Simulation summary

WPt2Cu (space group P4/mmm); HSE06; average DOS within approximately ±0.2 eV of the Fermi level: 0.318 states/eV per atom; avg. Fermi velocity v_F: 7.332 10⁵ m/s
GaAl2BAs4 (space group P3m1); r²SCAN (remark: without LO-TO splitting); highest phonon wavenumber at q = 0 (without LO–TO splitting): 623 cm⁻¹
MoPt2Zn (space group P4/mmm); HSE12+SOC; average DOS within approximately ±0.2 eV of the Fermi level: 0.361 states/eV per atom; avg. Fermi velocity v_F: 6.386 10⁵ m/s
YPtP2 (space group I-4m2); SOGGA11; heat of formation: -1.19 eV per atom
Al3BN2P2 (space group P-4m2), (001) in-plane biaxial strain of +2.4%; LDA; strain energy per atom: 10.15 meV per atom; mean in-plane normal stress in the tension-positive convention: 5.281 GPa
InSbSe3 (space group Cmc21); r²SCAN+D3(BJ); conduction-band effective mass: 0.28 m0
In6PAs4Sb (space group P3m1); PET-OMAD-S (machine-learned potential); Hill-averaged shear modulus G_H: 18.93 GPa; Hill-averaged Young's modulus: 50.53 GPa; stiffness matrix element C11: 81.04 GPa; stiffness matrix element C12: 38.33 GPa; stiffness matrix element C13: 30.48 GPa; stiffness matrix element C33: 97.39 GPa
MnCoPtNi (space group Pmmm), +0.75% biaxial strain in the (001) plane; optB86b-vdW; average DOS within approximately ±0.2 eV of the Fermi level: 1.189 states/eV per atom; avg. Fermi velocity v_F: 2.563 10⁵ m/s; spin polarization P close to the Fermi level: 27.74 %; largest on-site spin moment: 2.923 μ_B; strain energy per atom: 1.252 meV per atom; mean in-plane normal stress in the tension-positive convention: 2.311 GPa
nickel digermanide (space group Fm-3m); optPBE-vdW; highest zone-center phonon frequency of the computed cell: 214.9 cm⁻¹
α-ThSi2-type lanthanum digermanide, +0.5% uniaxial deformation along [001]; r²SCAN; a-axis lattice constant: 4.295 Å; lattice constant c: 15.71 Å; density: 6.514 g cm⁻³; avg. NN distance r_NN: 2.793 Å; min. Ge–1NN distance: 2.542 Å; maximum first-shell bond length around germanium: 2.567 Å; vs observed: unstrained LaGe2 (α-ThSi2 type, I41/amd): a = 4.321, c = 14.209 Å, density = 7.059 g/cm³ (pycnometric)
HfTiGe2O8 (space group Cm); HSE06; calculated direct gap E_g,dir: 4.628 eV
Ta2P3 (space group P-6m2); HSE06; average DOS within approximately ±0.2 eV of the Fermi level: 0.489 states/eV per atom
BaMgCu2P2 (space group P-3m1), (11-20) in-plane biaxial strain of -0.5%; GGA-PBEsol; volume per atom: 18.0 Å3/atom
Sc2BiS4 (space group C2/m); HSE06; calculated band gap: 0.00 eV
GaB2As3 (space group P3m1); r²SCAN+D4; calculated direct gap E_g,dir: 0.791 eV
barium titanate (space group P21/m); r²SCAN; calculated band gap: 4.37 eV; vs observed: BaTiO3 (P4mm): band gap = 3.05 eV (approximate value)
VW (space group Fd-3m), (111) in-plane biaxial strain of -0.75%; r²SCAN; calculated band gap: 0.00 eV
tungsten digermanide (space group I4/mmm), (001) in-plane biaxial strain of -1%; HSE06; average DOS within approximately ±0.2 eV of the Fermi level: 0.123 states/eV per atom; strain energy per atom: 4.504 meV per atom; mean in-plane normal stress in the tension-positive convention: -4.782 GPa
ScZrRhCu (space group F-43m), at p = 12 GPa; PET-OMAD-S (machine-learned potential); lowest optical-branch frequency at the BZ center (negative for an imaginary mode): 105.2 cm⁻¹
W3Si4 (space group I4/mmm); HSE06; lowest optical-branch frequency at the BZ center (negative for an imaginary mode): 132.7 cm⁻¹
LaAl2Si2 (space group P-3m1), +3% (0001) biaxial strain, out-of-plane dimension fixed; r²SCAN+rVV10; average DOS within approximately ±0.2 eV of the Fermi level: 0.362 states/eV per atom; strain energy per atom: 19.28 meV per atom; mean in-plane normal stress in the tension-positive convention: 4.463 GPa
ordered In0.5Al0.5P0.5As0.5 (space group P-4m2); r²SCAN; bulk elastic modulus: 73 GPa
ordered Cs1.5Rb0.5AuP (space group Pm); GGA-PBEsol; hole effective mass (harmonic mean over directions): 0.906 m0; Hill-averaged shear modulus G_H: 6.94 GPa; Hill-averaged Young's modulus: 18.63 GPa; Poisson's ratio from the Hill-averaged bulk and shear moduli: 0.342; polycrystalline longitudinal sound velocity: 2.197 km/s
Sr2AlTaO6 (space group C2/m); HSE06; calculated direct gap E_g,dir: 5.270 eV